DFT results

Compound & Space group & Case & Theory & Result \\
\hline
Zr$_2$TaNbTe$_8$ & P-3m1 & neutral V$_{Te}$ center (site 3 of 4), 36-atom cell & HSE06+D3(BJ) & electronic density of states near the Fermi level (within about 0.4 eV) 0.450 states/eV per atom \\
MgLaRhSi2 & I-4m2 & Sb substituting for Si, 1 in 10 & optB86b-vdW & electronic density of states near the Fermi level (within about 0.4 eV) 0.449 states/eV per atom \\
Rb$_2$Sc$_2$Bi$_2$Se & I4/mmm & - & r2SCAN+rVV10 & electronic density of states near the Fermi level (within about 0.4 eV) 0.249 states/eV per atom \\
MoCrC$_2$ & P-3m1 & neutral C$_{Cr}$ center (site 2 of 2), 32-atom cell & DFT (r2SCAN) & electronic density of states near the Fermi level (within about 0.4 eV) 0.467 states/eV per atom \\
AlB2-type NbB2 & P6/mmm & - & WC & electronic density of states near the Fermi level (within about 0.4 eV) 0.333 states/eV per atom \\
Lu$_5$Ga$_3$O & Fmmm & neutral V$_{Ga}$ center (14-fold site), 36-atom cell & DFT (r2SCAN) & electronic density of states near the Fermi level (within about 0.4 eV) 0.568 states/eV per atom \\
Ge$_6$Si$_3$C & Cm & - & WC & electronic density of states near the Fermi level (within about 0.4 eV) 0.070 states/eV per atom \\
Ba$_2$La$_2$Zr$_3$TiN$_{10}$ & I4mm & - & DFT-PBEsol & electronic density of states near the Fermi level (within about 0.4 eV) 0.555 states/eV per atom; excess enthalpy over a mechanical mixture of P4/mmm BaLaTi$_2$N$_5$ and P4/mmm BaLaZr$_2$N$_5$ 2.138 meV/atom \\
SrCa3Ag4 & P4/mmm & - & DFT-PBEsol & electronic density of states near the Fermi level (within about 0.4 eV) 0.665 states/eV per atom \\
Bi3Se4 & R-3m & - & HSE12s & electronic density of states near the Fermi level (within about 0.4 eV) 0.323 states/eV per atom \\
CoNi$_2$Cu$_5$ & Pm & neutral O$_{i}$ center, 32-atom cell & DFT-PBEsol & electronic density of states near the Fermi level (within about 0.4 eV) 0.828 states/eV per atom; spin polarization near the Fermi level -45.77 %; total magnetic moment per cell 9.249 Bohr magnetons; maximum local spin moment 1.617 Bohr magnetons \\
La$_2$Zn$_4$SnGe$_3$ & P-4m2 & - & r2SCAN+SOC & electronic density of states near the Fermi level (within about 0.4 eV) 0.372 states/eV per atom \\